Simulation summary

DFT-r2SCAN predicts that the (102) surface plane of monoclinic K₂Sc₆Se₆S₃ (P2/m) has a γ_surf of 0.54 J/m². DFT-r2SCAN gives rhombohedral PdZr₈As₄Te₈ (R-3m) an E_form of -1.13 eV per atom. HSEsol gives orthorhombic SrNdGaO₄ (Aem2) a density of 6.85 g/cc and a decomposition energy ΔEd (compound minus competing phases) of -2 meV/atom. DFT-HSE06 predicts that monoclinic YTiNbO₆ (P2₁/c) has a theoretical smallest direct gap of 4.95 eV and a bandgap calculated with spin–orbit coupling (SOC) of 4.95 eV.